[LDA] CoNiCu4 (Cm), (010) surface, 6.1 Å film: total magnetic moment per atom = 0.32 μB/atom
[r²SCAN] Ca2Zn3Ga4Al (P-4m2): unit-cell parameter a = 4.113 Å, unit-cell edge length c = 11.15 Å
[r²SCAN] ZrTa2NbN4 (P4mm), (110)-oriented surface, slab thickness = 8.8 Å: surface energy σ = 1.35 J/m2
[r2SCAN+D3(BJ)-ATM] HfZrAs2S2 (C2): density of electronic states g(E) within roughly 0.4 eV on either side of the Fermi level = 0.162 states/eV per atom
[r²SCAN] Sr3Fe2GaO9 (P-3m1): density of electronic states g(E) within roughly 0.4 eV on either side of the Fermi level = 0.143 states/eV per atom, maximum atom-resolved spin moment = 2.972 μ_B
[MS0] InAl2PAs2 (C2/m): density of electronic states g(E) within roughly 0.4 eV on either side of the Fermi level = 0.336 states/eV per atom
[r²SCAN] Ga2V2O7 (C2/m), (110)-oriented surface, slab thickness = 9.7 Å: surface energy σ = 0.73 J/m2
[r2SCAN+SOC] Mg3Zn2In (P4/mmm), (110)-oriented surface, slab thickness = 6.9 Å (remark: doubtful): density of electronic states g(E) within roughly 0.2 eV on either side of the Fermi level = 0.313 states/eV per atom